gas-phase reaction e + HfCl4(OH2) → H2O⁺ + HfCl4 + 2e by ωB97M-V//ωB97X-D3(BJ) (remark: not checked against measurements) → thermodynamic threshold energy at 0 K 13.13 eV
a free-standing (-111) film of 6 cation layers cut from monoclinic (P21/c) Hf0.5Zr0.5O2, Hf and Zr in alternate planes, bare, doped with 1 Ti for Hf per 44 Å² cell, dopants in the middle layers by r²SCAN+rVV10 (remark: not checked against measurements) → average effective coordination number of Ti 5.4, average bond length d_avg at the Ti site 1.997 angstrom, mean net atomic charge of Ti from Bader analysis 2.33 e, average change in the vectors between bonded atoms far from any dopant 0.01 angstrom
H2S(ads) on clean Re(0001), non-dissociative adsorption, θ = 0.95 nm⁻² by r²SCAN+rVV10 (remark: at best metastable, as a reacted form is lower in r2SCAN+rVV10) → shortest bond from adsorbate S to surface Re 2.39 angstrom, largest change in S–H bond distance upon adsorption 0.024 angstrom
isolated copper adatom on an unsupported 2H-WSe2 monolayer by HSE06 (remark: not checked against measurements) → binding energy of the free neutral atom to the sheet (positive if bound) 0.57 eV
hydroxylated monoclinic ZrO2(-111), with 4.5 bridging OH per nm², H2 adsorbed on a full inhibitor layer of bis(dimethylamino)dimethylsilane (bound by SiMe2(NMe2)2 + H* → SiC4H12N* + C2H7N; 2.3 per nm²), 1.33 nm² cell by r²SCAN+rVV10 (remark: this method missed its lab check on layers' densities and losses) → molecular ΔE_ads (negative for binding) -0.13 eV
bare Ru(0001), (ethylcyclopentadienyl)(pyrrolyl)ruthenium adsorbed, 1.01 nm² cell, gas at 10 Pa by transition-state theory on r²SCAN+rVV10 (remark: crowded by its periodic images; the adsorbed molecule has a nearly broken bond) → log10(equilibrium coverage) of the molecularly adsorbed species at 250 °C, as a fraction of sites and with reactions neglected 0.0
O vacancy with added H near the interface of HfO2/SiO2 on Si0.75Ge0.25(001) strained to Si, within the amorphous SiO2 network, 0.1 Å beyond interface 1, where the upper (001) surface of Si0.75Ge0.25 joins it by HSE06 (remark: one site in one model) → M_tot (spin) for charge state -1 0.00 Bohr magnetons, shortest bond distance from the H atom, to a neighbouring Si, charge state -1 1.533 angstrom, IAO charge of the H atom, charge state -1 -0.19 e
AlSb [F-43m], Ta on Al's site by HSE06 (remark: spin-orbit coupling matters here, and is left out; less sure for a partly filled d or f shell) → (0/+) thermodynamic transition level above the valence band edge 0.34 eV, (0/+) thermodynamic transition level below the conduction band edge 1.41 eV
the reaction HCl* → Cl* + H* on Al-terminated θ-CuAl2(001) by rev-vdW-DF2 (remark: not checked against measurements) → energy of reaction with all species adsorbed separately -1.48 eV
MoP [P-6m2] by RPBE → unit-cell parameter a 3.257 angstrom, unit-cell edge length c 3.2063 angstrom; vs experimental value: a = 3.23, c = 3.207 Å (WC type, hexagonal)
molybdenum (110) surface, bare before adsorption, with 28.6 × 10¹⁴ F atoms/cm² adsorbed, removal of one surface atom as MoF4(g), A = 0.84 nm² per surface cell by rev-vdW-DF2//r²SCAN+rVV10 (remark: not checked against measurements; a rebuilt layer, which a real surface needn't reach; an upper bound) → ΔE_removal at the most favorable site found, with any ligands drawn from the surface 2.78 eV
InGaZnO4 (amorphous, low density, 5.53 g/cm³), melt-quench model no. 6, without defects by HSE06 ΔSCF on r²SCAN geometries (remark: such values missed their lab check; a learned potential made the glass) → avg. O 1s − In 3d BE separation shift (sample minus In2O3 crystal) 0.20 eV, change in the average O 1s − Ga 2p binding energy difference relative to crystalline β-Ga2O3 -0.20 eV, avg. O 1s − Zn 2p BE separation shift (sample minus ZnO crystal) -0.10 eV
otherwise H-saturated 4H-SiC(0001), reaction SiH3* → SiH3(g) (desorption of a radical) at a surface Si atom, H adsorbed on a neighbouring Si atom, 0.98 nm² slab cell by rev-vdW-DF2//r²SCAN+rVV10 (remark: not checked against measurements) → desorption energy, ΔE_des 3.11 eV
Lu-doped layered hexagonal AlN (50% of cation sites, layers held flat), σ = 0, single SQS configuration, Al24Lu24N48 by r²SCAN+rVV10 (remark: not checked against measurements) → energy relative to the wurtzite phase 109.5 meV per formula unit
polar o-HfO2 with 12.5% of the cations replaced by Al and 3.12% of the O sites left vacant as compensation, zero stress, one Hf28Al4O62 SQS supercell, coherent switching, oxygen moving across the cation planes, Pbcm pathway by LDA (remark: not checked against measurements; a more distorted form of the stress-free polar phase is lower) → polarization switching barrier 161.5 meV per formula unit, end-point energy difference of the switching path (final minus initial) at fixed dopant arrangement 13.2 meV per formula unit, c-axis spontaneous polarization, half the polarization change on switching 81.7 μC cm⁻²
gaseous Ta(NH2)5⁺, doublet, cation of: pentaamidotantalum by ωB97X-D3(BJ) → E_ZPE 3.443 eV